In experiments on unstrained NbO4Sb (Pna21), the band gap is 3.1 eV (powder). HSE06@PBE gives stibiocolumbite (NbO$_4$Sb) ((001) in-plane biaxial strain of -0.5%) a calculated electronic band gap of 4.0 eV.
SevenNet-l3i5 (machine-learned potential) predicts that W3Nb3Al2C4 in P3m1 has an enthalpy of formation of -0.2 eV per atom.
DFT-r2SCAN predicts that a 2D form of ordered W$_{0.5}$Mo$_{0.5}$S$_{1.5}$Se$_{0.5}$ (uniaxial strain ε$_{yy}$ = +1.6%, y in-plane and ⊥ shortest lattice vector) has a directional harmonic mean hole mass ⟨1/m$_h$*⟩⁻¹ of 2.301 m0, an energy relative to the unstrained structure of 2.926 meV/atom and a uniaxial stress (tension positive) of 2.020 N/m.
DFT-r2SCAN gives OTe$_2$Y$_2$ in P$\bar{6}$m2 (uniaxial strain ε = +1% along [0001]) an energy relative to the unstrained structure of 1.409 meV/atom and an axial stress under uniaxial loading (tensile positive) of 1.657 GPa.